Computed values

compound & system & functional & remark & shortest bond length Zn-O [Å] & longest bond length Zn-O [Å] & bond length Zn-Cl (to the adsorbate) [Å] \\
\hline
InGaZnO$_{4}$ (amorphous, 6.9 surface OH per nm²) & surface Zn atom (bonded to 3 O, and to Cl of the adsorbate; 0.8 Å below the adsorbate-free surface's top heavy atom) beside intact adsorbed Si2Cl6, areal coverage of 0.86 per square nanometer & r2SCAN+rVV10 & one small patch, and a learned potential made the glass; the surface is metastable, as it has a lower form; at best metastable, as a reacted form is lower; a bond of the surface opens & 1.84 & 2.11 & 2.56 \\